## lanthanum zirconium oxide (La4Zr3O12) in P-1, no. 2
r2SCAN shifted to the HSE06 gap results
direct absorption onset at α = 1 μm⁻¹: 5.55 eV
calculated absorption onset relative to the band gap: 0.34 eV
direct absorption onset at α = 10 μm⁻¹: 6.00 eV
direct absorption coefficient at 589 nm: 0.00 per μm
ideal PCE at 0.5 μm absorber thickness (direct transitions only): 0.0 %